Calculated properties

F-precovered Ir(111) (13.6 × 10¹⁴ F cm⁻²): N2* → 2 N*, cell cross-section 1.03 nm^2 by rev-vdW-DF2 (remark: the barrier may be too high, as the path starts above the reactants' lowest state) => N-N distance in the transition state (breaking bond) 1.88 Å, magnitude of the transition state's imaginary frequency (rigid slab) 404 cm-1, net Bader charge on the adsorbate in the transition state -0.38 e, zero-point correction to the forward barrier -0.07 eV
F-precovered Rh(111) (11.9 × 10¹⁴ F cm⁻²): N2* → 2 N*, cell cross-section 1.01 nm^2 by rev-vdW-DF2 (remark: the layer rearranges into a higher form than its reference, and a lower one may exist) => N-N distance in the transition state (breaking bond) 1.84 Å, magnitude of the transition state's imaginary frequency (rigid slab) 492 cm-1, net Bader charge on the adsorbate in the transition state -0.77 e, zero-point correction to the forward barrier -0.07 eV
surface reaction N2H4(ads) → 2 NH2(ads) on Ru(0001) with 1.3 preadsorbed Cp ligands per nm², cell cross-section 1.59 nm^2 by rev-vdW-DF2 => N-N distance in the transition state (breaking bond) 1.83 Å, magnitude of the transition state's imaginary frequency (rigid slab) 437 cm-1, net Bader charge on the adsorbate in the transition state -0.10 e, zero-point correction to the forward barrier -0.09 eV
elementary step NH2N* + * → NH2* + N* on Ni(111) by rev-vdW-DF2 => N-N distance in the transition state (breaking bond) 1.84 Å, magnitude of the transition state's imaginary frequency (rigid slab) 446 cm-1, net Bader charge on the adsorbate in the transition state -0.70 e, zero-point correction to the forward barrier -0.05 eV
N2H4* dissociation to 2 NH2* on Mo(110) by rev-vdW-DF2 => N-N distance in the transition state (breaking bond) 1.79 Å, magnitude of the transition state's imaginary frequency (rigid slab) 548 cm-1, net Bader charge on the adsorbate in the transition state -0.21 e, zero-point correction to the forward barrier -0.10 eV
the reaction (CH3)2NNH2* → N(CH3)2* + NH2* on W(110) by rev-vdW-DF2 => N-N distance in the transition state (breaking bond) 1.83 Å, magnitude of the transition state's imaginary frequency (rigid slab) 526 cm-1, net Bader charge on the adsorbate in the transition state -0.21 e, zero-point correction to the forward barrier -0.10 eV
elementary step NH2N* + * → NH2* + N* on Cu(111) by rev-vdW-DF2 => N-N distance in the transition state (breaking bond) 2.19 Å, magnitude of the transition state's imaginary frequency (rigid slab) 259 cm-1, net Bader charge on the adsorbate in the transition state -0.97 e, zero-point correction to the forward barrier -0.07 eV